When the (010) surface of PtY in Cmcm is calculated with r²SCAN (remark: on (010), nearest to Pt and Y), the energy of CH4's fragments side by side in r2SCAN is -0.15 eV.

We ran r²SCAN on the (021) surface of AuCu<sub>6</sub>Rh in Cmcm and found that its energy of CH4's fragments side by side in r2SCAN is 0.01 eV and its adsorption energy of whole CH4 in r2SCAN is -0.15 eV.

When NdNi2Sb2(112) surface in P4/nmm, #129 is calculated with r²SCAN (remark: on (112), next to Nd and Ni), the energy of CH4's fragments side by side in r2SCAN is 0.24 eV.

We ran r²SCAN on the (10-12) surface of CuLaSn in P6<sub>3</sub>/mmc (remark: on (10−12), nearest to Cu) and found that its energy of CH4's fragments side by side in r2SCAN is -0.31 eV.

When the (10-1) surface of IrNi<sub>2</sub>Zn<sub>2</sub> in C2/m is calculated with r²SCAN (remark: on (10−1), C next to Ni and Zn, H to Ir and Ni), the energy of CH4's fragments side by side in r2SCAN is 0.63 eV.

When the (10-10) surface of GdPd2Al3 in P6/mmm is calculated with r²SCAN, the energy of CH4's fragments side by side in r2SCAN is -0.47 eV and the adsorption energy of whole CH4 in r2SCAN is -0.17 eV.

When the (101) surface of CuScSi in Pnma is calculated with r²SCAN (remark: on (101), nearest to Cu), the energy of CH4's fragments side by side in r2SCAN is -0.86 eV.

We ran r²SCAN on the (101) surface of CuSnZr in Pnma (remark: on (101), nearest to Cu and Zr) and found that its energy of CH4's fragments side by side in r2SCAN is -0.60 eV.